Calculated properties

| Formula | Space group | Case | Theory | Remark | net spin magnetization integrated over the cell [Bohr magnetons] | Maximum site-projected spin moment [Bohr magnetons] |
|---|---|---|---|---|---|---|
| FeAgF4 | Cmcm, #63 | substitutional Sn on the Fe site, 1 in every 6 substituted | LDA | not the ground state | 24 | 4.220 |
| Cr2AgScO8 | I-4m2, #119 | substitutional vanadium on the Cr site (site 2 of 2), 1 in every 6 substituted | r2SCAN | - | 1 | 0.279 |
| Ga2In2P3As | Fmm2, #42 | neutral As interstitial, calculated in a cell of 32 atoms | r2SCAN | - | 1 | 0.181 |
| Cu3PS2Se2 | Pmn21, #31 | substitutional I on the Se site (site 1 of 2), 1 in every 8 substituted | r2SCAN | - | 1 | 0.191 |
| Al2NP | P3m1, #156 | substitutional Se on the P site (site 2 of 2), 1 in every 8 substituted | HSE06 | doubtful | 0.000 | 0.000 |
| Ba2MgF6 | P-3m1 | neutral Li interstitial, 27-atom cell | optB86b-vdW | doubtful | 0.016 | 0.001 |
| Al3In4P2As5 | P1, #1 | neutral P vacancy defect (next to 3 Al and 1 In), calculated in a cell of 28 atoms | PBEsol | doubtful | 0.105 | 0.011 |
| monoclinic lanthanum tantalate | - | substitutional C on the O site (site 3 of 4), x_C = 6.25% | r2SCAN | - | 2 | 1.075 |
| TaFeNi2O6 | R3, #146 | substitutional S on the O site (site 1 of 2), 1 in every 24 substituted | PBEsol | - | 20 | 3.689 |
| zinc metasilicate ilmenite | - | substitutional Au on the Zn site, 1 in every 8 substituted | PBEsol | - | 1 | 0.480 |
| PtNiAgO4 | Imma, #74 | neutral O vacancy defect (next to 1 Ag, 1 Ni and 2 Pt), calculated in a cell of 28 atoms | HSE12s | - | 4 | 1.492 |
| NaCl-type strontium sulfide | - | neutral Sr vacancy defect, calculated in a cell of 32 atoms | MS0 | - | 2 | 0.165 |